Formula; Space group; Functional; Remark; Mixing enthalpy with respect to F-43m SiC and F-43m SnC [meV/atom]
C3SiSn2; #44; PBE0-1/3; doubtful: it includes the strain energy of another functional's geometry; 64.30